| Compound | Case | Theory | Remark | Enthalpy at 298 K relative to the separated reactants [kJ/mol] |
|---|---|---|---|---|
| product complex of the gas-phase protolysis Rh(MeCp)(chd) + PH3 → Rh(PH2)(chd) + MeCpH | singlet; MeCpH: 1-methylcyclopentadiene, chd: 1,3-cyclohexadiene | PW6B95-D3(BJ)//ωB97X-D3(BJ) | not checked against measurements | 41.8 |
| post-reactive complex for Rh(CH3)Cl2 + Al(CH3)3 → Rh(CH3)2Cl + Al(CH3)2Cl (ligand exchange, gas phase) | triplet electronic state | PBE0-D3(BJ)//ωB97X-D3(BJ) | not checked against measurements | -199.5 |
| the reactant complex of the gas-phase ligand exchange TaH2F3 + SiH4 → TaH3F2 + SiH3F | singlet | PBE0-D3(BJ)//ωB97X-D3(BJ) | not checked against measurements | -36.5 |
| reactant complex of the gas-phase ligand exchange Al(CH3)2Cl + Al(N(CH3)2)3 → Al(N(CH3)2)(CH3)Cl + Al(N(CH3)2)2(CH3) | singlet spin state | r2SCAN-D4//ωB97X-D3(BJ) | not checked against measurements | -176.3 |
| reactant complex (RC) of the oxidative addition RuH2(PF3)3(g) + HI(g) → RuH3I(PF3)3(g) | singlet spin state | PW6B95-D3(BJ)//ωB97X-D3(BJ) | not checked against measurements | -83.4 |
| the reactant complex of the gas-phase ligand exchange RhF6 + SiH3N(CH3)2 → Rh(N(CH3)2)F5 + SiH3F | quartet | PW6B95-D3(BJ)//ωB97X-D3(BJ) | not checked against measurements | -251.7 |
| prereaction complex for gas-phase formation of Ta(CH3)2Cl2I and CH4 from Ta(CH3)3Cl2 and HI by protonolysis | singlet spin state | PBE0-D3(BJ)//ωB97X-D3(BJ) | not checked against measurements | -9.9 |
| reactant complex of the gas-phase ligand exchange PtH2(MeCp)(CH3) + BH3 → PtH3(MeCp) + BH2CH3 | singlet spin state | PW6B95-D3(BJ)//ωB97X-D3(BJ) | not checked against measurements | -46.1 |
| the product complex of the gas-phase ligand exchange Ti(CH3)CpCl2 + Al(CH3)3 → Ti(CH3)2CpCl + Al(CH3)2Cl | singlet | PW6B95-D3(BJ)//ωB97X-D3(BJ) | not checked against measurements | -66.7 |
| product complex of the gas-phase ligand exchange Ni(acac)2 + Al(CH3)3 → Ni(acac)(CH3) + Al(acac)(CH3)2 | triplet; acac: acetylacetonate | r2SCAN-D4//ωB97X-D3(BJ) | not checked against measurements; a ground state's spin is unsure | -128.6 |
| the reactant complex of the gas-phase abstraction Nb(N(CH3)2)5 + CH3 → Nb(CH3NCH2)(N(CH3)2)4 + CH4 | doublet | PW6B95-D3(BJ)//ωB97X-D3(BJ) | not checked against measurements | -10.5 |
| product complex of the gas-phase protolysis Ni(EtCp)2 + HI → Ni(EtCp)I + EtCpH | triplet; EtCpH: 1-ethylcyclopentadiene | PW6B95-D3(BJ)//ωB97X-D3(BJ) | not checked against measurements | -50.9 |
| post-reactive complex for WOF4 + SiH2I2 → WOF3I + SiH2FI (ligand exchange, gas phase) | singlet spin state | r2SCAN-D4//ωB97X-D3(BJ) | not checked against measurements | -44.0 |
| prereaction complex for gas-phase formation of TiH2F2 and HF from TiHF3 and H2 by protonolysis | singlet spin state | PW6B95-D3(BJ)//ωB97X-D3(BJ) | not checked against measurements | 0.3 |
| post-reactive complex for MoH(O)2F + SiH4 → MoH2(O)2 + SiH3F (ligand exchange, gas phase) | singlet spin state | r2SCAN-D4//ωB97X-D3(BJ) | not checked against measurements | 7.5 |
| the reactant complex of the gas-phase protolysis Hf(NH2)I3 + NH3 → Hf(NH2)2I2 + HI | singlet | ωB97M-V//ωB97X-D3(BJ) | not checked against measurements | -93.9 |